Computed values

| compound | space group | method | result | observed |
|---|---|---|---|---|
| CuGe2H4Mn2O10 | P21/c | PBE0 | computed Eg 4.11 eV | - |
| GdLuO3 | Pnma | DFT (PBE) | formation enthalpy -3.43 eV atom⁻¹ | - |
| Al4CoLa | Pmma | DFT (PBE) | computed Eg 0.00 eV | - |
| Ba3CoO5 | I4/mcm | r2SCAN meta-GGA | net spin moment 0.00 μB per atom | - |
| AlCa2CoO5 | C2 | r2SCAN+U | largest atom-resolved magnetic moment 2.91 μB; μ_0M_s 0.00 T; energy gain of the FM state over the most stable alternative spin configuration -3 meV per magnetic atom | - |
| O4VZr | Cmmm | r2SCAN+U | largest atom-resolved magnetic moment 0.83 μB; μ_0M_s 0.00 T; energy gain of the FM state over the most stable alternative spin configuration -1 meV per magnetic atom | - |
| SrCdO2 | Pmmm | a learned potential, harmonic, on a structure that the potential relaxed and DFT didn't | MLIP-predicted lowest ω_opt(Γ) (< 0 if imaginary) 71 cm-1; maximum phonon frequency at Γ from a machine-learned interatomic potential (no NAC) 492 cm-1; phonon ω_min over cell-doubling q (ML potential, < 0 if imaginary) 38 cm-1; largest imaginary phonon frequency from a machine-learning potential (given as negative, 0 if none) 0 cm-1; highest phonon frequency from a machine-learned interatomic potential 512 cm-1; MLIP-predicted mean phonon wavenumber 233 cm-1 | - |
| Co2MnSn | Fm-3m | r2SCAN meta-GGA | net spin moment 1.30 μB per atom | saturation moment per atom 1.27 μB |
| Ca2ClO3Ru | Pc | r2SCAN+rVV10 | formation enthalpy -2.24 eV atom⁻¹ | - |
| Ga4Y3 | Cmcm | DFT (PBE) | net spin moment 0.00 μB per atom | - |
| magnesium metaborate | Pbcn | PBE0 | volume per atom 9.9 Å³ per atom | - |
| LaMgAlO4 | I4mm | r2SCAN meta-GGA | net spin moment 0.00 μB per atom | - |